{"formula": "NbMoB(101) surface", "sg": "Cmcm", "xc": "GGA-PBEsol", "surface formation energy [J m⁻²]": 3.2}
{"formula": "AgCuGa2O4(10-10) surface", "sg": "P-6m2", "xc": "r²SCAN", "surface formation energy [J m⁻²]": 0.9}
{"formula": "C15 CaPt2(100) surface", "sg": "Fd-3m", "xc": "r2SCAN+rVV10", "surface formation energy [J m⁻²]": 1.6}
{"formula": "A15 Ta3Sn(211) surface", "xc": "r²SCAN", "surface formation energy [J m⁻²]": 2.0}
{"formula": "MnAl4(121) surface", "sg": "I4/m", "xc": "r²SCAN", "surface formation energy [J m⁻²]": 1.0}
{"formula": "spinel MnRh2O4(310) surface", "xc": "r2SCAN+U+rVV10", "surface formation energy [J m⁻²]": 2.0}
{"formula": "La3Ga4(001) surface", "sg": "Immm", "xc": "r²SCAN", "surface formation energy [J m⁻²]": 0.6}
{"formula": "Pt3Rh2Se10(0001) surface", "sg": "P-3m1", "xc": "r2SCAN+rVV10", "surface formation energy [J m⁻²]": 0.2}